DFT results

According to r2SCAN meta-GGA, hexagonal LaMg4Ir [P-62m, no. 189] has a states at Fermi level of 0.727 per eV per atom.

According to r2SCAN meta-GGA, Ti6SiC4 [P63/mmc] has a states at Fermi level of 0.335 per eV per atom.

At the r2SCAN meta-GGA level, tetragonal TaIr2Zn [I4/mmm, no. 139] shows a states at Fermi level of 0.26 per eV per atom.

According to r2SCAN meta-GGA, tetragonal MnFeCo2 [P4/mmm, no. 123] has a states at Fermi level of 0.321 per eV per atom.